Simulation summary

| Crystal | Case | Method | Remark | Result |
|---|---|---|---|---|
| Si-H bond oxidation by aqueous peracetic acid (Si cluster model Si(SiH3)(OH)2-H) | 3 further explicit waters, etchant at 1 mol/L, an alternative to the lowest path found, one-step oxidation | LC-ωPBE-D3(BJ)/SMD//B3LYP-D4 | this method missed its lab check | Gibbs energy of activation at 25 °C taken as the largest increase from the reactants or any preceding minimum 146.1 kJ mol⁻¹ |
| wet-etch step in which HF in water breaks the Nb-O bond of the Nb2O5 cluster model NbO(OH)2-ONbO(OH)2 | 3 further explicit waters, etchant at 1 mol/L, a path on which the metal first binds the new group | r²SCAN-D4/SMD//B3LYP-D4 | this method missed its lab check; a lower path may exist; the metal has fewer neighbors than in many solids, so may react far more easily than its film; the metal may hold too few waters; ωB97M-V's barriers on metals are below measured ones; forms with a further bridge, which can be much lower, were left out | ΔG‡(25 °C, largest rise from reactants or any earlier minimum, incl. off-path) 68.5 kJ mol⁻¹; log10 of the Eyring rate constant per bond (s⁻¹) at 25 °C and 1 M etchant 0.8 |
| Si–N bond cleavage in the silicon nitride cluster model SiF3-N(SiH3)2 by HF with acetic acid in aqueous solution | 3 further explicit waters, etchant at 1 mol/L, its parts already together, an alternative to the lowest path found, associative path | ωB97M-V/C-PCM//B3LYP-D4 | this method missed its lab check; ωB97M-V's Si-N barriers are far below those from measured etch rates | Gibbs energy of activation at 25 °C taken as the largest increase from the reactants or any preceding minimum 40.1 kJ mol⁻¹ |
| Ge-N bond breaking by aqueous H3PO4 etchant on surface-oxidized Ge nitride (surface cluster model Ge(OH)3-NH2) | 3 further explicit waters, etchant at 1 mol/L, associative path | ωB97M-V/SMD//B3LYP-D4 | this method missed its lab check | Gibbs energy of activation at 25 °C taken as the largest increase from the reactants or any preceding minimum 41.9 kJ mol⁻¹; log10 of the Eyring rate constant per bond (s⁻¹) at 25 °C and 1 M etchant 5.5 |
| the aqueous cleavage of the Si-O bond of Si(OH)F2-OSiH3 (a cluster model of SiO2) by water | 3 further explicit waters, in pure water, associative path | PBE0-D3(BJ)/SMD//B3LYP-D4 | this method missed its lab check | Gibbs energy of activation at 25 °C taken as the largest increase from the reactants or any preceding minimum 44.3 kJ mol⁻¹; log10(k_Eyring/s⁻¹) per bond at 25 °C in pure water 5.0 |
| aqueous cleavage of the Ga-O bond of Ga(OH)2(H2O)-OZn(OH)(H2O)2 (a cluster model of an oxide of In, Ga, Zn or Sn, such as IGZO or ITO) by water | 3 further explicit waters, in pure water, hydrolysis | r²SCAN-D4/SMD//B3LYP-D4 | this method missed its lab check; the metal has fewer neighbors than in many solids, so may react far more easily than its film; the metal may hold too few waters; ωB97M-V's barriers on metals are below measured ones; forms with a further bridge, which can be much lower, were left out | Gibbs energy of activation at 25 °C taken as the largest increase from the reactants or any preceding minimum 46.0 kJ mol⁻¹; log10(k_Eyring/s⁻¹) per bond at 25 °C in pure water 4.7 |
| hydrolytic cleavage in water of the silicon–bromine bond on a halogen-etched silicon surface modeled as a SiH(SiH3)2–Br cluster | 3 further explicit waters, in pure water, an alternative to the lowest path found, direct path with no adduct | r²SCAN-D4/SMD//B3LYP-D4 | this method missed its lab check; rough, as a constrained structure stands in for a saddle | Gibbs energy of activation at 25 °C taken as the largest increase from the reactants or any preceding minimum 27.2 kJ mol⁻¹ |
| rupture of the silicon–oxygen bond of the low-k organosilicate model compound Si(CH3)(OH)2-OH by H3PO4 in an aqueous medium | 3 further explicit waters, etchant at 1 mol/L, associative path | LC-ωPBE-D3(BJ)/SMD//B3LYP-D4 | this method missed its lab check | Gibbs energy of activation at 25 °C taken as the largest increase from the reactants or any preceding minimum 74.9 kJ mol⁻¹; log10 of the Eyring rate constant per bond (s⁻¹) at 25 °C and 1 M etchant -0.3 |